adsorbed WF6 on clean GaSb(110), non-dissociative adsorption, θ = 0.63 nm⁻² / r2SCAN+rVV10 (remark: the gap nearly closes, so it's sensitive to the cell and method) / minimum F-Ga distance between adsorbate F and surface Ga 2.35 Å / largest change in W-F bond length on adsorption 0.056 Å